formula	symmetry	system	theory	remark	result
HfO2	Pca21	Ta(Hf) center, charge -2, spin 1/2, about C1 symmetry, nucleus: O with 2 Hf at 2.03 to 2.10 Å and 1 Ta at 2.08 Å, 2.08 Å from the atom with the most spin	DFT-HSE06	this charge is never the stable one; the electron may be partly the host's own	principal ¹⁷O hyperfine value (smallest in size) 2.98 MHz; principal ¹⁷O hyperfine value (middle in size) 3.78 MHz; principal ¹⁷O hyperfine value (largest in size) -10.9 MHz; core-polarization part of the isotropic ¹⁷O hyperfine coupling 2.42 MHz
WC	P-6m2	WC-type structure, under a constant hydrostatic pressure of 8 GPa, in shear on (0001) along [1-100], other stresses relaxed, stress and strain counted from the hydrostatic state	DFT-r2SCAN	-	true shear stress (at 15.7% shear strain) 39.3 GPa; true shear stress (at 17.5% shear strain) 38.5 GPa; true shear stress (at 21% shear strain) 35.1 GPa
single Pt adatom at a close-packed step of Al(100)	-	-	transition-state theory on PBEsol with r²SCAN+rVV10's prefactor	the same calculation in r2SCAN+rVV10 missed its lab check on barriers; the prefactor is assumed, and may be tenfold off; only a scale, as the barrier is under 3 kT	rate per path of hopping on the terrace (25 °C) 8.4e+11 s⁻¹; rate per path of hopping on the terrace (100 °C) 1.1e+12 s⁻¹; rate per path of hopping on the terrace (250 °C) 1.5e+12 s⁻¹; rate per path of hopping on the terrace (400 °C) 1.8e+12 s⁻¹
perovskite SrZrO3 with 1 In for Zr and 1 F for O in 8 formula units	-	lowest arrangement found, stress-free, space group P1, pseudocubic axes a ≤ b ≤ c, single domain at 0 K and fixed strain	DFT (LDA)	not checked against measurements	permittivity between fields of ±1 MV/cm (along c) 31.9; polarization induced by 1 MV/cm (along c, in the stiffer sense) 2.72 μC/cm²; energy density stored at 1 MV/cm (along c, in the stiffer sense) 1.36 J/cm³; polarization induced by 1 MV/cm (along c, in the softer sense) 2.75 μC/cm²; energy density stored at 1 MV/cm (along c, in the softer sense) 1.38 J/cm³
Hf0.5Zr0.5O2 (polar orthorhombic, No. 29) doped with Al on 6.25% of cation sites and Cl on 3.12% of anion sites	-	stress-free, one quasi-random Hf15Zr15Al2O62Cl2 cell	r²SCAN+rVV10	-	density 7.884 g/cm³; effective polar phonon frequency 295 cm-1
amorphous In-Ga-Zn oxide (In:Ga:Zn = 3:1:2)	-	In atom (bonded to 6 O; 3.36 Å from the defect) at an O vacancy holding two H (charge 0; as two H on metals; the missing O was bonded to 1 In and 2 Zn; nearest metals Zn at 2.0 Å, In at 2.0 Å, Zn at 2.3 Å, In at 3.2 Å and Ga at 3.5 Å)	DFT-r2SCAN	such values missed their lab check, which had only other elements; a learned potential made the glass	quadrupole coupling C_Q of ¹¹⁵In -110 MHz; field-gradient asymmetry η 0.67
the aqueous cleavage of the Ge-Si bond of GeH3-SiH3 (a cluster model of SiGe) by OH⁻ with N(CH3)4⁺	-	3 further explicit waters, etchant at 1 mol/L, its parts already together, direct path with no adduct	LC-ωPBE-D3(BJ)/SMD//B3LYP-D4	this method missed its lab check; ωB97M-V's barriers for Ge and SiGe are far above those from measured etch rates	Gibbs energy barrier at 25 °C (largest rise from the reactants or any minimum reached first) 116.9 kJ/mol; log10 of the Eyring rate per bond in s⁻¹ (25 °C, 1 mol/L of preassociated etchant) -7.7
amorphous indium-gallium oxide (1:2 In:Ga)	-	In atom (bonded to 6 O; 3.19 Å from the defect) at interstitial H (charge +1; as a hydroxyl; nearest metals Ga at 2.5 Å, In at 2.9 Å, In at 2.9 Å, Ga at 3.0 Å and Ga at 3.2 Å)	HSE06 on r²SCAN geometries	such values missed their lab check, which had only other elements; a learned potential made the glass; the structure isn't a minimum in HSE06; the sign means little, as η is near 1	quadrupole coupling C_Q of ¹¹⁵In 197 MHz